Calculated properties

We ran GGA-PBEsol on a neutral vacant radium site (VRa) in Ra2YOsO6 (I4/mmm) (calculated in a cell of 40 atoms) (remark: not the ground state; doubtful: the moment doesn't fit the electron count, so bands are partly filled on this k-mesh) and found that its DOS near E_F (about ±0.4 eV) is 0.392 states/eV per atom, its spin polarization near E_F is 43.47 %, its net magnetic moment of the simulation cell (spin only) is 8.781 μB and its maximum site-projected spin moment is 1.047 μB.
When Ir2Si (Pnma) is calculated with N12-SX, the DOS near E_F (about ±0.4 eV) is 0.298 states/eV per atom.